DFT results

Task: estimate the GFN1-xTB (tight binding) result for ordered CoNiGe0.5Si1.5 [Pm, #6] (-1% axial strain in the [001] direction).
Answer: energy relative to the unstrained cell 0.471 meV/atom and uniaxial stress, positive in tension -1.027 GPa

Q: What does SevenNet-l3i5 (machine-learned potential) give for TiCoIr [Imma, #74]?
A: The formation energy is -0.47 eV per atom.